At the PET-OMAD-S (machine-learned potential) level, MoRh3Zn2 in P4/mmm, No. 123 shows a bulk modulus B of 210 GPa. At the DFT-HSE06 level, the Mg2YCu2Ge2 (11-20) surface in R-3m, No. 166 (4.2 Å thin film) shows a density of states within about 0.2 eV of the Fermi energy of 0.458 states/eV per atom. At the DFT (LDA) level, In2GaAl2As5 in C2 (remark: doubtful: it includes the strain energy of another functional's geometry) shows a formation energy per atom of -0.3 eV/atom. According to HSE12s, the HfTa3WC5 (110) surface in I4mm, No. 107 (6.7 Å thin film) has a calculated Eg of 0.0 eV.